At the CCSD(T)//PBE0-D3(BJ) level, the gas-phase reaction Os(PF3)5 → Os(PF3)4 + PF3 shows a BDE_298 of 206.7 kJ mol⁻¹.